* NH₄FePO₄·H₂O [Pc]: r²SCAN+U+rVV10 formation enthalpy -1.38 eV per atom
* strontium aluminum arsenide (Sr₃AlAs₃) [Cmce]: HSE06 formation enthalpy -1.19 eV per atom
* Cs2CuMnCl6 [I4/mmm]: r2SCAN formation enthalpy -1.68 eV per atom
* Au2RhIn [P4/mmm]: r2SCAN formation enthalpy -0.15 eV per atom